First-principles data

Calculations on hexagonal Sn3CuHf5 (space group #193) with DFT-r2SCAN yield a N(EF) of 0.76 per eV per atom.
Calculations on triclinic C9H14O4S (space group #2) with r2SCAN+rVV10 shifted to the HSE06 gap yield a photon energy at which the direct absorption coefficient reaches 1 μm⁻¹ of 7.08 eV, a theoretical absorption onset energy minus bandgap of 1.50 eV, a photon energy at which the direct absorption coefficient reaches 10 μm⁻¹ of 7.12 eV, a direct optical absorption coefficient α at λ = 589 nm of 0.00 per μm and an ideal solar conversion efficiency of a 0.5 micron thick PV cell without phonon-assisted absorption of 0.0 %.
Calculations on SrCaAgSi3 (space group Fmmm) with DFT-r2SCAN yield a shear modulus of elasticity of 46.9 GPa, a modulus of elasticity in tension of 113 GPa, a Poisson's ratio ν of 0.21, a density ρ of 3.89 g/cc, a bulk modulus −V(∂P/∂V) of 61.7 GPa and a universal anisotropy index A^U of 0.76.
Calculations on La2SF4 (space group R-3m) with DFT-r2SCAN yield a hole effective mass in the ab plane of 1.3 m₀.
Calculations on stannite ZnCu2GeSe4 with DFT-r2SCAN yield a Vzz at the Se nucleus of 28.5 ×10²¹ V/m² and a selenium electric field gradient (EFG) asymmetry parameter of 0.39.
With DFT-r2SCAN, we obtain for triclinic RbVO8I2 (space group #2) a size of the V NMR quadrupolar coupling CQ of 7.32 MHz and a V NQR frequency ν_NQR (highest line) of 1.50 MHz.
Calculations on rhombohedral Sn5Mg9 (space group #148) with DFT-r2SCAN yield a first-neighbor distance r(Mg–Sn) of 2.87 Å.
With DFT-r2SCAN, we obtain for cubic InRuCoNb (space group #216) a ħω_p of 2.68 eV, an rms Fermi velocity ⟨v_F²⟩^(1/2) of 3.18 ×10⁵ m/s and an electrical resistivity times electron MFP of 23.6 ×10⁻¹⁶ Ω m².